Computed values

Ni7PtSi4 (I-42m) by DFT-r2SCAN → calculated density 7.889 g/cm3, average nearest-neighbor distance ⟨dNN⟩ 2.282 Å, lattice parameter a 5.282 Å, cell parameter along the c axis 10.84 Å, average bond length from Pt to its 10 closest atoms 2.545 Å, average bond length from Ni to its 10 closest atoms 2.518 Å
Ag₂Ni₆RhAl₇ (I4̄2m) by DFT-PBEsol → calculated density 6.900 g/cm3, average nearest-neighbor distance ⟨dNN⟩ 2.471 Å, lattice parameter a 5.102 Å, cell parameter along the c axis 15.89 Å, average bond length from Al to its 12 closest atoms 2.659 Å, average bond length from Rh to its 12 closest atoms 2.646 Å
AuRh₃Mn₄Sb₄ (P4̄3m) by DFT-PBEsol → calculated density 8.966 g/cm3, average nearest-neighbor distance ⟨dNN⟩ 2.614 Å, lattice parameter a 6.078 Å, average bond length from Rh to its 8 closest atoms 2.612 Å, average bond length from Au to its 8 closest atoms 2.694 Å
BiSbSi3S9 (P63) by DFT-HSE06 → calculated density 3.067 g/cm3, average nearest-neighbor distance ⟨dNN⟩ 2.174 Å, lattice parameter a 8.473 Å, cell parameter along the c axis 12.25 Å, average bond length from Bi to its 3 closest atoms 2.579 Å, average bond length from Sb to its 3 closest atoms 2.469 Å
Ba₄Te₃Se (Im3̄m) by DFT-HSE06 → calculated density 5.803 g/cm3, average nearest-neighbor distance ⟨dNN⟩ 3.608 Å, lattice parameter a 8.333 Å, average bond length from Te to its 8 closest atoms 3.608 Å, average bond length from Se to its 8 closest atoms 3.608 Å
InAl₄LiS₄Se₄ (P4̄2m) by DFT-HSE06 → calculated density 3.394 g/cm3, average nearest-neighbor distance ⟨dNN⟩ 2.338 Å, lattice parameter a 5.325 Å, cell parameter along the c axis 11.62 Å, average bond length from In to its 4 closest atoms 2.579 Å, average bond length from Al to its 4 closest atoms 2.341 Å
Pd6Ni2AgSn3 (C2/m) by DFT-PBEsol → calculated density 11.08 g/cm3, average nearest-neighbor distance ⟨dNN⟩ 2.733 Å, lattice parameter a 9.572 Å, b-axis lattice constant 5.616 Å, cell parameter along the c axis 6.802 Å, β angle of the conventional unit cell 91.21 °
Zn₄SeTeS₂ (Cm) by DFT-PBEsol → calculated density 5.003 g/cm3, average nearest-neighbor distance ⟨dNN⟩ 2.381 Å, lattice parameter a 14.69 Å, b-axis lattice constant 3.968 Å, cell parameter along the c axis 6.847 Å, β angle of the conventional unit cell 117.7 °
CdMgSTe (Pmc2₁) by DFT-r2SCAN → calculated density 4.270 g/cm3, average nearest-neighbor distance ⟨dNN⟩ 2.565 Å, lattice parameter a 4.375 Å, b-axis lattice constant 7.473 Å, cell parameter along the c axis 7.051 Å, average bond length from Te to its 4 closest atoms 2.798 Å
Cu₃CoPd₄O₈ (R3̄m) by DFT-r2SCAN → calculated density 7.686 g/cm3, average nearest-neighbor distance ⟨dNN⟩ 1.937 Å, lattice parameter a 5.787 Å, cell parameter along the c axis 17.95 Å, average bond length from Co to its 6 closest atoms 1.898 Å, average bond length from Cu to its 6 closest atoms 1.977 Å
Sn4S7O (R3m) by DFT-r2SCAN → calculated density 4.413 g/cm3, average nearest-neighbor distance ⟨dNN⟩ 2.430 Å, lattice parameter a 7.153 Å, cell parameter along the c axis 18.22 Å, average bond length from S to its 3 closest atoms 2.569 Å, average bond length from O to its 3 closest atoms 2.167 Å
Rb2KTa2NbO9 (P3m1) by DFT-PBEsol → calculated density 6.879 g/cm3, average nearest-neighbor distance ⟨dNN⟩ 2.105 Å, lattice parameter a 5.687 Å, cell parameter along the c axis 6.971 Å, average bond length from Nb to its 3 closest atoms 1.929 Å, average bond length from Ta to its 3 closest atoms 1.934 Å
AlCr₃ZnMnSe₈ (R3m) by DFT-HSE06 → calculated density 5.179 g/cm3, average nearest-neighbor distance ⟨dNN⟩ 2.510 Å, lattice parameter a 7.524 Å, cell parameter along the c axis 18.35 Å, average bond length from Mn to its 4 closest atoms 2.514 Å, average bond length from Zn to its 4 closest atoms 2.486 Å
Ti₄S₆TeSe (Cm) by r2SCAN+D3(BJ) → calculated density 3.963 g/cm3, average nearest-neighbor distance ⟨dNN⟩ 2.442 Å, lattice parameter a 11.97 Å, b-axis lattice constant 6.897 Å, cell parameter along the c axis 8.450 Å, β angle of the conventional unit cell 134.8 °
Ta2VN3 (R32) by DFT-r2SCAN → calculated density 12.47 g/cm3, average nearest-neighbor distance ⟨dNN⟩ 2.166 Å, lattice parameter a 4.992 Å, cell parameter along the c axis 8.415 Å, average bond length from Ta to its 6 closest atoms 2.175 Å, average bond length from V to its 6 closest atoms 2.179 Å
chalcopyrite SnMgAs₂ (I4̄2d) by DFT-HSE06 → calculated density 4.410 g/cm3, average nearest-neighbor distance ⟨dNN⟩ 2.614 Å, lattice parameter a 6.086 Å, cell parameter along the c axis 11.91 Å, average bond length from Sn to its 4 closest atoms 2.613 Å
CrNb₃C₄ (Pm3̄m) by DFT-PBEsol → calculated density 7.460 g/cm3, average nearest-neighbor distance ⟨dNN⟩ 2.192 Å, average bond length from Nb to its 6 closest atoms 2.192 Å, average bond length from Cr to its 6 closest atoms 2.192 Å
CoNi3Pt4 (P1) by DFT-PBEsol → calculated density 16.34 g/cm3, average nearest-neighbor distance ⟨dNN⟩ 2.558 Å, lattice parameter a 4.593 Å, b-axis lattice constant 5.219 Å, cell parameter along the c axis 5.220 Å, average bond length from Ni to its 12 closest atoms 2.625 Å
ZrHf₃Si₈ (Cm) by DFT-r2SCAN → calculated density 7.215 g/cm3, average nearest-neighbor distance ⟨dNN⟩ 2.555 Å, lattice parameter a 7.327 Å, b-axis lattice constant 7.299 Å, cell parameter along the c axis 7.554 Å, β angle of the conventional unit cell 104.0 °
Nb2AgAuIn2 (Amm2) by DFT-r2SCAN → calculated density 10.60 g/cm3, average nearest-neighbor distance ⟨dNN⟩ 2.768 Å, average bond length from Au to its 11 closest atoms 2.970 Å, average bond length from Ag to its 11 closest atoms 2.950 Å
W₂ZrTe₆ (P3̄1m) by r2SCAN+rVV10 → calculated density 8.239 g/cm3, average nearest-neighbor distance ⟨dNN⟩ 2.771 Å, lattice parameter a 6.368 Å, cell parameter along the c axis 7.028 Å, average bond length from W to its 6 closest atoms 2.762 Å
Cu₂Co₄Nb₃Ta₃ (I4/mmm) by DFT-r2SCAN → calculated density 11.56 g/cm3, average nearest-neighbor distance ⟨dNN⟩ 2.656 Å, lattice parameter a 3.908 Å, cell parameter along the c axis 22.27 Å, average bond length from Ta to its 12 closest atoms 2.719 Å, average bond length from Nb to its 12 closest atoms 2.718 Å
Cd₂Ge₂As₃P (C2) by DFT-r2SCAN → calculated density 5.290 g/cm3, average nearest-neighbor distance ⟨dNN⟩ 2.439 Å, lattice parameter a 12.60 Å, b-axis lattice constant 5.948 Å, cell parameter along the c axis 5.907 Å, β angle of the conventional unit cell 117.4 °
Hg₂Ag₄SiGeS₆Te₂ (Pm) by DFT-HSE06 → calculated density 5.747 g/cm3, average nearest-neighbor distance ⟨dNN⟩ 2.374 Å, lattice parameter a 7.197 Å, b-axis lattice constant 8.054 Å, cell parameter along the c axis 7.351 Å, β angle of the conventional unit cell 110.5 °
GaIn₃Sb₄ (Amm2) by DFT-PBEsol → calculated density 5.345 g/cm3, average nearest-neighbor distance ⟨dNN⟩ 2.746 Å, lattice parameter a 4.548 Å, b-axis lattice constant 11.22 Å, cell parameter along the c axis 10.97 Å, average bond length from Sb to its 4 closest atoms 2.789 Å
Mo₂Ta₄C₅ (C2) by DFT-r2SCAN → calculated density 12.50 g/cm3, average nearest-neighbor distance ⟨dNN⟩ 2.125 Å, lattice parameter a 5.399 Å, b-axis lattice constant 9.492 Å, cell parameter along the c axis 5.379 Å, β angle of the conventional unit cell 109.9 °
TlLa₅Se₃S (Cm) by DFT-r2SCAN → calculated density 6.614 g/cm3, average nearest-neighbor distance ⟨dNN⟩ 3.031 Å, lattice parameter a 13.80 Å, b-axis lattice constant 6.156 Å, cell parameter along the c axis 9.752 Å, β angle of the conventional unit cell 135.0 °
CuCd₃Ti₈ (C2/m) by DFT-r2SCAN → calculated density 6.199 g/cm3, average nearest-neighbor distance ⟨dNN⟩ 2.810 Å, lattice parameter a 8.033 Å, b-axis lattice constant 8.005 Å, cell parameter along the c axis 6.830 Å, β angle of the conventional unit cell 107.1 °
HgCd₂Mg₂SeTe₄ (C2) by DFT-r2SCAN → calculated density 5.329 g/cm3, average nearest-neighbor distance ⟨dNN⟩ 2.715 Å, lattice parameter a 14.34 Å, b-axis lattice constant 6.426 Å, cell parameter along the c axis 10.14 Å, β angle of the conventional unit cell 134.8 °
OsHCl₆ (C2/m) by HSE06+D3 → calculated density 3.323 g/cm3, average nearest-neighbor distance ⟨dNN⟩ 1.999 Å, lattice parameter a 6.525 Å, b-axis lattice constant 10.99 Å, cell parameter along the c axis 6.161 Å, β angle of the conventional unit cell 114.0 °
La2Ta4SiGe3C2 (I4mm) by DFT-r2SCAN → calculated density 9.757 g/cm3, average nearest-neighbor distance ⟨dNN⟩ 2.387 Å, lattice parameter a 6.094 Å, cell parameter along the c axis 11.65 Å, average bond length from Si to its 5 closest atoms 2.638 Å, average bond length from Ge to its 5 closest atoms 2.692 Å
La₂Ba₂SiGe₃ (Cm) by DFT-r2SCAN → calculated density 5.525 g/cm3, average nearest-neighbor distance ⟨dNN⟩ 2.930 Å, lattice parameter a 14.96 Å, b-axis lattice constant 4.696 Å, cell parameter along the c axis 6.831 Å, β angle of the conventional unit cell 90.27 °